r²SCAN+rVV10 with HSE06 band edges gives C_{P} in BaP3 (space group C2/m) (site multiplicity 4, Wyckoff letter i, coordinates 0.41, 0, 0.02) a zero-phonon line for hole capture in charge state -1 of 0.81 eV, a reorganisation energy λ for hole capture by a centre of charge -1 of 0.30 eV, a mean phonon energy of the q → q + 1 hole-capture transition with q = -1 of 38 meV, a Huang–Rhys factor (lower bound) for hole capture in the -1 charge state of 7.9, a classical barrier ΔEb for non-radiative hole capture in the -1 charge state of 0.22 eV and a luminescence peak if a centre of charge -1 captures a hole radiatively of 0.51 eV.
r²SCAN with HSE06 band edges predicts that C_{N} in La2GaN3 (space group C2/c) (Wyckoff position 4e at (0, 0.99, 0.25), chemical potentials fixed by the host's decomposition products) has an E_form (EF at midgap) of 2.12 eV.
r²SCAN with HSE06 band edges gives Mg_{Dy} in Dy2ZnS4 (space group Pnma) (under growth conditions most conducive to the defect, on the 4a site at (0, 0, 0)) an E_form (EF at midgap) of 0.11 eV.
r²SCAN+rVV10 with HSE06 band edges predicts that F_{Se} in ordered MgTe0.5Se0.5 (space group P3m1) (growth conditions most conducive to defect formation) has a defect formation energy of the +1 charge state for EF at the valence band edge of -0.23 eV, a defect formation energy of the 0 charge state for EF at the valence band edge of 2.00 eV and a defect formation energy of the -1 charge state for EF at the valence band edge of 4.24 eV.
r2SCAN gives BeSiAsP (space group Cc) a formation energy from the elements of -0.4 eV/atom.
HSE06 predicts that Bi3InO6(21-34) (space group R-3) (outermost layer O, subsurface O and Bi2O, from the bulk band edges) has an electron affinity (EA) of 2.2 eV.
r²SCAN+rVV10 predicts that the (100) surface of Ba3AlO (space group Pm-3m) (ending in half a plane of Ba2O over BaAl) has a Δz of surface O (positive away from the slab center) of -0.19 Å.
r²SCAN+rVV10 gives a small hole polaron in Sb2S3 (space group C2/m) (remark: no self-trapped carrier was found) a trapping energy E_trap of 0.00 eV.
r2SCAN predicts that Mn3C2(0001) (space group R-3c) (outermost layer C, subsurface 3 Mn) has a Δz of surface C (positive away from the slab center) of -0.11 Å.
r²SCAN+rVV10 with HSE06 band edges predicts that Ni_{Hf} in Hf2TeS6 (space group C2/m) (growth conditions most conducive to defect formation) has an E_form (EF at midgap) of 1.02 eV.
r2SCAN gives the (100) surface of LaYS3 (space group P21/m) (ending in S over Y (out of YS), S (out of YS) and LaS) an occupied surface-state energy referenced to the valence band top of 0.40 eV and a half the trace of the surface stress tensor (tensile positive) of 0.3 N/m.
HSE06 predicts that the B_{Mg}-Ti_{Mg} complex in rock-salt MgO (remark: B_Mg–Ti_Mg(-2) has rearranged away from the named sites; the host may rearrange around B_Mg–Ti_Mg(-2); some electrons of B_Mg–Ti_Mg(-2) may be the host's own; B_Mg–Ti_Mg can rearrange into a lower defect) has a net magnetic moment of the defect with charge -2 of 1 μB.
r2SCAN gives the (001) surface of Mn2Fe (space group C2/c) (ending in Mn2Fe over Mn2Fe) a sphere-integrated magnetic moment of the topmost manganese atoms of 3.76 μB and a sphere-integrated magnetic moment of the topmost iron atoms of 2.73 μB.
r2SCAN gives the (010) surface of Tb3InS6 (space group Pnnm) (ending in half a plane of In over S) (remark: 4f levels left out) an occupied surface-state energy referenced to the valence band top of 0.47 eV and a half the trace of the surface stress tensor (tensile positive) of -0.6 N/m.
r²SCAN with HSE06 band edges predicts that O_{F} in NaVO2F2 (space group P2_1) (site at 0.12 1.0 0.89, multiplicity 2, Wyckoff letter a) has a zero-phonon line (ZPL) for electron capture at q = 0 of 2.28 eV, an E_rel (e⁻ capture at q = 0) of 1.50 eV, an average phonon energy ⟨ħω⟩ for electron trapping at a defect of charge 0 of 60 meV, a lower-bound estimate of the Huang–Rhys parameter S for electron trapping in charge state 0 of 24.8, a classical ΔEb for nonradiative electron capture at charge 0 of 0.10 eV and an emission peak energy for radiative electron capture in charge state 0 of 0.79 eV.
r2SCAN gives Sb3O4Cl(210) (space group P2/c) (outermost layer SbOCl, subsurface Sb, from the bulk band edges) a VBM depth below vacuum of 6.2 eV.
r2SCAN gives the (10-10) surface of GdB2 (space group P6/mmm) (ending in half a plane of Gd over B) a sphere-integrated magnetic moment of the topmost gadolinium atoms of 7.05 μB.
r2SCAN predicts that YMg2Ni9(01-12) (space group R-3m) (outermost layer 3 Ni, subsurface Mg) has a half the trace of the surface stress tensor (tensile positive) of 1.4 N/m.
r2SCAN predicts that neutral Vac_{La} in LaCuSi (space group P6_3/mmc) (μ_La at the La-rich limit) has an E_f of 4.4 eV.
r²SCAN with HSE06 band edges predicts that Cl_{S} in zinc-blende CdS (growth conditions most conducive to defect formation) (remark: further charges may be stable) has an E_form (EF at midgap) of -0.32 eV.
r²SCAN with HSE06 band edges predicts that As on Ge's site in Rb3AuGe4 (space group Pmmn) (site 4f at 0.55 0.25 0.56, in the growth that favours it most) (remark: further charges may be stable) has a defect formation energy of the +1 charge state for EF at the valence band edge of -0.26 eV.
r²SCAN+rVV10 gives Ti3VS8 (space group R-3m) an E_exf per unit area of 19.2 meV Å⁻², an E_exf of 63 meV/atom, an exfoliation energy from a more stable stacking of 22.1 meV Å⁻², a monolayer DOS at EF of 0.29 per eV per atom and a work function W of the 2D sheet of 6.05 eV.
r2SCAN gives dilute N_{O} in Ti6C2O (space group P4_2/mnm) a dissolution energy at saturation of 0.01 eV and a misfit volume ΔV of 0.7 Å³ per solute atom.
HSE06 predicts that Ir on Ga's site in BiGaIr2S6 (space group P21/m) (remark: further charges may be stable) has a (+/0) charge transition level above the VBM of 0.26 eV, a donor ionization energy (+/0) of 1.38 eV, a (0/3-) charge transition level above the VBM of 1.36 eV, a (0/3-) charge transition level below the CBM of 0.29 eV, a (3-/4-) charge transition level above the VBM of 1.55 eV and a (3-/4-) charge transition level below the CBM of 0.10 eV.
r²SCAN+rVV10 with HSE06 band edges predicts that N_{Se} in BaGa2Se4 (space group Cccm) (Wyckoff position 8l (0.24, 0.91, 0)) has a spectral width of the emission at T = 300 K (e⁻ capture, initial q = 0) of 0.51 eV.
r2SCAN predicts that kappa-Zr9Mo4B(10-11) (outermost layer Mo, subsurface Zr and, on the other side, outermost layer Zr, subsurface 2 Mo) has an average surface formation energy of 2.16 J/m^2 and a tensile surface stress averaged over both faces and all in-plane directions of 1.8 N/m.
HSE06 predicts that ordered WSe0.5S1.5(0001) (space group P-6m2) (outermost layer S, subsurface W, S, S, W, S and S, from the bulk band edges) has a VBM depth below vacuum of 5.4 eV.
r²SCAN+rVV10 with HSE06 band edges gives Se_{S} in Ge2P2S6 (space group Pc) (site at 0.2 0.07 0.34, multiplicity 2, Wyckoff letter a) (remark: further charges may be stable) a (2+/0) charge transition level above the VBM of 0.29 eV, a (2+/0) charge transition level below the CBM of 2.60 eV, a (0/2-) charge transition level above the VBM of 2.08 eV and a (0/2-) charge transition level below the CBM of 0.81 eV.
HSE06 gives the C_{i}-F_{i} complex in 4H-SiC (remark: the host may rearrange around C_i–F_i(+3)) a metastable (3+/2+) charge transition level above the VBM of 1.07 eV and a metastable (3+/2+) charge transition level below the CBM of 2.07 eV.
r2SCAN predicts that Ti2Si(100) (space group I4/mcm) (outermost layer Ti, subsurface Si) has an E_surf of 2.9 J/m^2.
PBE0 gives Ba on Hf's site next to La on Hf's site in monoclinic HfO2 (space group P21/c) (remark: the host may rearrange around Ba_Hf–La_Hf(0); the host may rearrange around Ba_Hf–La_Hf(-1)) an acceptor ionization energy (0/-) of 1.25 eV.
r²SCAN+rVV10 gives AgInSeS(010) (space group Cc) (outermost layer InSeS, subsurface Ag) a half the trace of the surface stress tensor (tensile positive) of 0.6 N/m.